DFT results

| Formula | Symmetry | Case | Functional | Conduction-band effective mass [m_e] | lab value |
|---|---|---|---|---|---|
| trigonal InGa$_3$Al$_2$N$_6$ | P3m1, No. 156 | - | DFT-PBEsol | 0.18 | - |
| rutile TiO$_2$ | - | +1.8% shear deformation between [110] and [001] | GFN1-xTB (tight binding) | 1.16 | unstrained TiO2 (anatase, I41/amd): electron mass = 1 m_e (smallest effective mass, slightly oxygen-deficient) |